Calculated properties

1. S substituting for Al at the Al₃Sc(111)/N-terminated WC-type TaN(0001) coincidence interface, area per solute 0.87 nm², supercell with 1:4 surface cells, rotation angle 0°, in-plane strains in TaN of -1.6% and -1.6%: PBEsol (remark: the same calculation in r2SCAN missed its lab check; an idealized interface, with no sites tried inside the TaN; the fracture surfaces are metastable; the conductor would break within itself first) Δ(2γ_int) per solute atom in the Rice-Wang model, solute on the TaN fracture surface (negative = embrittling) 0.37 eV
2. fluorinated α-Al2O3(0001), with 10.2 F per nm², ligand transfer F* + SiHCl(CH3)2 → Cl* + SiHF(CH3)2, which hands Cl to a top Al atom (originally bonded to 2 O and 2 F), 1.37 nm² cell: HSE06-D3(BJ)//r²SCAN+rVV10 (remark: not checked against measurements; the starting site has a lower form) E_ads before reaction (negative = bound) -0.77 eV, overall reaction energy, separated reactants to separated products -0.22 eV, energy of reaction from the isolated reactants to the adsorbed products, without desorption -0.88 eV, product desorption energy 0.66 eV
3. BN [F-43m], As on B's site, in the growth that favours it most, with chemical potentials relative to the elements of 0 eV for As and -1.6 eV for B: r²SCAN with HSE06 band edges (remark: not checked against measurements) formation energy E_f of the defect with charge +1 for a Fermi level at the top of the valence band 6.44 eV, formation energy E_f of the defect with charge 0 for a Fermi level at the top of the valence band 10.87 eV
4. bare W(110), MoCl5 adsorbed on a full inhibitor layer of pyridine (bound by pyridine → C5H4N* + ½ H2; 4.7 per nm²), less one molecule per cell,, 1.48 nm² cell: transition-state theory on r²SCAN+rVV10 (remark: not checked against measurements; the inhibitors move aside, over an unknown barrier; with estimated vibrations) Arrhenius activation energy of molecular desorption at 400 °C 4.72 eV, base-10 logarithm of the Arrhenius A factor for non-dissociative desorption in s⁻¹ at 400 °C 18.7, lg(k_des/s⁻¹), molecular desorption, T = 250 °C -26.8, lg(k_des/s⁻¹), molecular desorption, T = 400 °C -16.7, lg(k_des/s⁻¹), molecular desorption, T = 550 °C -10.2
5. reaction [Pt(H₂O)₄]²⁺ + NH₂OH ⇌ [Pt(NH₂OH)(H₂O)₃]²⁺ + H₂O in aqueous solution, ligand, in any protonation state: hydroxylamine: r²SCAN-D4/SMD//B3LYP-D4 with 12 explicit outer waters (remark: the same calculation in ωB97M-V/SMD missed its lab check; the method's mean absolute error on like measurements is 1.9 log units) log10 K_assoc at T = 25 °C 13.1
6. substrate-free film of 5 cation planes cleaved parallel to (111) from a rhombohedral HfO₂ crystal (R3), indexed on a 5.1 × 5.1 × 5.1 Å cell, 1×2 cell, with 1 × (O²⁻ added on the positive face and O²⁻ taken off on the negative face) per 88 Å² cell, faces named by its polarization as cut: r²SCAN+rVV10 (remark: not checked against measurements; the film left that phase as it relaxed, and what it became depends on the search) surface excess stress per side of the slab, parallel to the 7.13 Å cell axis (negative if compressive) -0.14 N/m, excess in-plane normal force per unit width per face perpendicular to the 7.13 Å cell edge (positive in tension) 3.73 N/m, per-face excess shear stress magnitude along the 7.13 Å cell vector 1.97 N/m
7. low-density a-InGaZnO₄ (ρ = 4.75 g/cm³), Ga atom (bonded to 4 O; 3.87 Å from the defect) at interstitial H (charge -1; as H on metal; nearest metals Ga at 1.6 Å, Zn at 2.4 Å, Ga at 3.3 Å, Zn at 3.4 Å and Zn at 3.5 Å): r2SCAN (remark: such values missed their lab check; a learned potential made the glass; usually not the lowest form at this charge) ⁷¹Ga quadrupolar coupling constant C_Q 16.8 MHz, quadrupolar asymmetry parameter ηQ 0.25
8. rutile TiO2 with 2 Bi for Ti and 1 O vacancy in 16 formula units, lowest arrangement found, stress-free, space group Cm, the ideal rutile cell's axes a ≤ b: PBEsol (remark: not checked against measurements; the rutile cell can't hold a distortion that may lower it; the cell is polar, so this may be a frozen ferroelectric's response; undoped rutile TiO2 comes out much too soft; includes local shifts around the defects) P_ionic from formal oxidation states 9.5 μC/cm²
9. the reaction CNH* → NH* + C* on Ru(10-11): RPBE//rev-vdW-DF2 (remark: not checked against measurements) reaction energy at infinite separation of the adsorbed species -1.06 eV
10. α-quartz SiO₂, Mg-for-Si substitution (MgSi), μ_tot(q = -1) = 1 μB, μ_tot(q = -2) = 0 μB: HSE06 (remark: such values missed their lab check) spectral width of the emission at T = 0 K (e⁻ capture, initial q = -1) 0.68 eV, luminescence band width at 0 K for capture of a hole by the defect with charge -2 0.51 eV
11. decomposition of surface-bound MoI₃ to surface-bound MoI₂ and iodine adatom on Mo(110): harmonic transition-state theory on RPBE//rev-vdW-DF2 (remark: a bond is so stretched that an adsorbate may be little more than its pieces; the barrier may be too low, as DFT didn't follow the whole path) log10 of the forward rate constant in s⁻¹ at 200 °C 11.1, log10 of the forward rate constant in s⁻¹ at 300 °C 11.3, log10 of the forward rate constant in s⁻¹ at 400 °C 11.5, log10 of the reverse rate constant in s⁻¹ at 300 °C, per site at unit coverages 7.5
12. AlN(0001) with 0.75 ML NH₂ and 0.25 ML NH₃ together capping every top Al atom, surface N atom (bonded to 3 H and Al; donating 2 H bonds to N, donating an H bond to O; 0.1 Å below the adsorbate-free surface's top heavy atom) beside reacted hexafluoroacetylacetone (enol) (split into C5HF6O2 (with no bond to the surface) and H (on N)), coverage 1.00 × 10¹⁴ cm⁻²: r²SCAN ΔSCF on r²SCAN+rVV10 geometries (remark: its lab check passed, but had no case like this; the slab has an unscreened polarization field; the slab's own field lowers the top's lines by roughly 0.55 eV against the substrate's; other products may be lower) N 1s binding energy (referenced to the vacuum level of the adsorbate-free surface, calibrated to one measured line) 403.04 eV, N 1s chemical shift referenced to the substrate's own N 1s line 2.34 eV, initial-state N 1s chemical shift referenced to the substrate signal 1.21 eV